First-principles data

Q: What does HSE06 give for KNa2AlO3 in Pnma?
A: The calculated smallest direct gap is 4.87 eV and the calculated band-gap energy (incl. SOC) is 4.83 eV.

Task: estimate the r2SCAN result for half-Heusler BiPdSc.
Answer: band gap pressure coefficient 2.7 meV/GPa, calculated dE_g/d ln V -0.26 eV, calculated V(∂Eg^dir/∂V) -6.81 eV and bulk modulus of elasticity 96.5 GPa

Task: estimate the r2SCAN result for MnSnSb in Fddd.
Answer: electronic density of states N(EF) with SO coupling 0.57 per eV per atom

Task: estimate the r2SCAN result for HfLaNbO6 in P-31c.
Answer: V/N 14.3 A^3/atom